## La2Zr2O7 (Fd-3m), Sc substituting for La, 1 in 8
hybrid DFT (HSE06) results
remark: doubtful: the result may have an error that comes from the set-up or the analysis
mean distance from the doped site to its 8 nearest neighbours: 2.545 Å